{"compound": "SnGe4Pb", "space_group": "P3m1", "method": "SCAN", "density of states within about 0.2 eV of the Fermi level [states/eV per atom]": 0.115}
{"compound": "Pd5Cu4", "space_group": "I4/mmm", "system": "+2% biaxial strain in the (100) plane", "method": "r²SCAN", "density of states within about 0.2 eV of the Fermi level [states/eV per atom]": 0.689, "energy relative to the unstrained cell [meV/atom]": 8.280, "mean in-plane stress, positive in tension [GPa]": 4.847}
{"compound": "VZr3CN3", "space_group": "P4/mmm", "method": "LDA", "remark": "not the ground state", "density of states within about 0.2 eV of the Fermi level [states/eV per atom]": 0.544, "spin polarisation near the Fermi level [%]": 28.53, "largest spin moment on one atom [μB]": 0.812}
{"compound": "Al3NiRu2", "space_group": "P4/mmm", "system": "[001] axis strained uniaxially by +1.6%", "method": "AM05", "density of states within about 0.2 eV of the Fermi level [states/eV per atom]": 0.558, "energy relative to the unstrained cell [meV/atom]": 2.290, "uniaxial stress, positive in tension [GPa]": 3.903}
{"compound": "Ni2Cu2In5Bi", "space_group": "P3m1", "system": "on the lattice of Ni2Ag2In5Bi", "method": "r²SCAN", "density of states within about 0.2 eV of the Fermi level [states/eV per atom]": 0.458}
{"compound": "NiRhAl2", "space_group": "Fm-3m", "method": "LDA", "density of states within about 0.2 eV of the Fermi level [states/eV per atom]": 0.570, "mean Fermi velocity [10⁵ m/s]": 5.139}
{"compound": "ZrPo", "space_group": "P6_3/mmc", "method": "N12", "remark": "doubtful: the average over energy may be far from the value at the Fermi level itself, and can even change the other way", "density of states within about 0.2 eV of the Fermi level [states/eV per atom]": 0.519}
{"compound": "AuAg7", "space_group": "C2/m", "method": "r2SCAN+rVV10", "density of states within about 0.2 eV of the Fermi level [states/eV per atom]": 0.232}
{"compound": "GeSiCSn", "space_group": "Pmm2", "method": "HSE06", "density of states within about 0.2 eV of the Fermi level [states/eV per atom]": 0.091}
{"compound": "HfPt2SSe5", "space_group": "P3m1", "method": "rev-vdW-DF2", "density of states within about 0.2 eV of the Fermi level [states/eV per atom]": 0.094}
{"compound": "Zr5RuFe4", "space_group": "P4/mmm", "system": "on the lattice of Ti5RuFe4", "method": "PBEsol", "density of states within about 0.2 eV of the Fermi level [states/eV per atom]": 0.486}
{"compound": "D03-ordered AlFe3", "system": "[110] axis strained uniaxially by -0.75%", "method": "PBEsol+SOC", "density of states within about 0.2 eV of the Fermi level [states/eV per atom]": 0.893, "largest spin moment on one atom [μB]": 2.301, "largest orbital moment on one atom, in size [μB]": 0.059, "measured": "unstrained AlFe3 (ordered bcc, Fm-3m): ordered moment 2.14 μB (for Fe, Fe site with eight Fe neighbours)"}
{"compound": "Nb6Ni3Pt", "space_group": "Amm2", "system": "at 8 GPa", "method": "PBEsol", "density of states within about 0.2 eV of the Fermi level [states/eV per atom]": 0.686}
{"compound": "Ir2FeMo", "space_group": "P4/mmm", "system": "+2.4% uniaxial deformation along [001], cell otherwise fixed", "method": "optB86b-vdW", "density of states within about 0.2 eV of the Fermi level [states/eV per atom]": 0.773, "mean Fermi velocity [10⁵ m/s]": 3.914, "energy relative to the unstrained cell [meV/atom]": 12.40, "uniaxial stress, positive in tension [GPa]": 12.03}
{"compound": "Ag3Ta", "space_group": "Pm-3m", "method": "rev-vdW-DF2", "density of states within about 0.2 eV of the Fermi level [states/eV per atom]": 1.846, "mean Fermi velocity [10⁵ m/s]": 2.170}
{"compound": "Zn3Cu4", "space_group": "Immm", "system": "P = 7.5 GPa", "method": "AM05", "density of states within about 0.2 eV of the Fermi level [states/eV per atom]": 0.255}